Calculated properties

At the HSE06 level, Si-site P paired with N-site O in beta-Si₃N₄ (#176) (lowest-energy configuration for each charge state) (remark: the pair may not be bound; not checked against measurements) shows a lowest principal elastic dipole moment at charge +2 and E_F = E_v (positive sign: defect expands the lattice) of -6.9 eV, a P_2 (principal elastic dipole components ordered P_1 ≤ P_2 ≤ P_3, positive = expansive), q = +2, E_F = E_VBM of -4.8 eV and a largest principal value of the elastic dipole tensor in charge state +2 with the Fermi level at the VBM (positive for lattice expansion) of -3.0 eV.

According to transition-state theory on HSE06-D3(BJ)//r2SCAN+rVV10, the reaction Si2H6(g) → Si2H5* + H* (dissociative adsorption) at the two atoms of one dimer (bare Ge and bare Ge) on otherwise H-terminated Ge(001)-(2×1) (2.56 nm² surface cell) (remark: r2SCAN+rVV10 missed its lab check on barriers) has a common logarithm of the barrier-crossing frequency per free site, in s⁻¹, from the gas at 1 Torr and 300 °C of 2.2, a common logarithm of the barrier-crossing frequency per free site, in s⁻¹, from the gas at 1 Torr and 400 °C of 2.2, a common logarithm of the barrier-crossing frequency per free site, in s⁻¹, from the gas at 1 Torr and 500 °C of 2.1, a log10 of the rate constant in s⁻¹ from the adsorbed state at 300 °C of 7.4, a log10 of the rate constant in s⁻¹ from the adsorbed state at 400 °C of 8.1 and a log10 of the rate constant in s⁻¹ from the adsorbed state at 500 °C of 8.6.